Simulation summary

LDA gives ZrAu3 (Pmmn) (biaxial ε_∥ = -1.5%, (010) plane) a density of states N(E) averaged over approximately E_F ± 0.2 eV of 0.494 states/eV per atom.

PBEsol gives rock-salt GaTe (Fm-3m) (under 6 GPa pressure) a density of states N(E) averaged over approximately E_F ± 0.2 eV of 0.346 states/eV per atom and a mean Fermi speed of 12.93 10⁵ m/s.

BEEF-vdW predicts that Ta5Ru (C2/m) (biaxial ε_∥ = -1.5%, (001) plane) has a density of states N(E) averaged over approximately E_F ± 0.2 eV of 0.730 states/eV per atom.

TM gives MgCo2BiO6 (R3) (at 12 GPa) a density of states N(E) averaged over approximately E_F ± 0.2 eV of 0.357 states/eV per atom.

LDA predicts that WFe2Pt (I-4m2) has a density of states N(E) averaged over approximately E_F ± 0.2 eV of 0.966 states/eV per atom, a mean Fermi speed of 3.011 10⁵ m/s, a spin polarization near E_F of -10.66 %, a highest spin moment of any atom of 1.650 μB, a magneto-crystalline anisotropy energy per atom (positive values indicate an easy axis) of 0.178 meV atom⁻¹ and a MAE per unit volume (positive for easy-axis anisotropy) of 2.281 MJ/m³.

vdW-DF-C09 predicts that Pt5CuP (P4/mmm) (biaxial ε_∥ = +1.5%, (001) plane) has a density of states N(E) averaged over approximately E_F ± 0.2 eV of 0.813 states/eV per atom, a strain energy per atom of 6.632 meV atom⁻¹ and a mean in-plane stress (negative in compression) of 4.139 GPa.

r2SCAN gives Cd4PbTe5 (R-3m) (remark: doubtful) a density of states N(E) averaged over approximately E_F ± 0.2 eV of 0.236 states/eV per atom.

r2SCAN predicts that Pd5Zn (C2/m) has a density of states N(E) averaged over approximately E_F ± 0.2 eV of 1.210 states/eV per atom.